DFT results

revTPSS predicts that Co3Ni4Sn4 (P3m1) has a total magnetic moment per atom of 0.03 μ_B/atom.

AM05 gives In2CuGeO6 (P-6m2, #187) a total magnetic moment per atom of 0.00 μ_B/atom.